Computed values

| compound | space group | functional | result |
|---|---|---|---|
| MgPTe3 | R-3, no. 148 | r2SCAN+rVV10 | average electron effective mass 0.71 m0 |
| BaCa3Mg4 | P4/mmm, no. 123 | DFT-r2SCAN | interband ε_2 averaged over 800–2500 nm 21 |
| Sc2Au7Zn12 | P-3 | DFT-r2SCAN | electron occupation of the 3d subshell per scandium atom 2.0; scandium 3d band centre (filled states only, Fermi level at zero) -2.21 eV; electron occupation of the 5d subshell per gold atom 9.7; gold 5d band centre (filled states only, Fermi level at zero) -5.17 eV; electron occupation of the 3d subshell per zinc atom 10; zinc 3d band centre (filled states only, Fermi level at zero) -7.60 eV |
| C2H6N4S2 | C2/c, no. 15 | r2SCAN+rVV10 | electron occupation of the 2p subshell per carbon atom 2.0; normalized first moment of the occupied C 2p projected density of states about the VBM -6.21 eV; electron occupation of the 1s subshell per hydrogen atom 0.5; normalized first moment of the occupied H 1s projected density of states about the VBM -8.19 eV; electron occupation of the 2p subshell per nitrogen atom 3.8; normalized first moment of the occupied N 2p projected density of states about the VBM -6.10 eV |
| CaCe2I6 | C2/m, no. 12 | r2SCAN+rVV10 | b-axis hole effective mass 3.2 m0; hole eff. mass (2° from c) 6.6 m0 |
| Y2Rh3IrGe4 | P-4m2 | DFT-r2SCAN | colour parameter L* 75; CIELAB a* (+ red, − green) 2; colour coordinate b* 5; C* value in CIELAB color space 5 |
| Na4U3NpN8 | R-3m, no. 166 | DFT-r2SCAN | Bader partial charge averaged over Na sites 0.84 e; Bader partial charge averaged over U sites 2.38 e; Bader partial charge averaged over Np sites 2.12 e; Bader partial charge averaged over N sites -1.58 e |
| La3Rh2Cu2Si4 | Immm, no. 71 | DFT-r2SCAN | electronic density of states at the Fermi level N(E_F) 0.54 per eV per atom |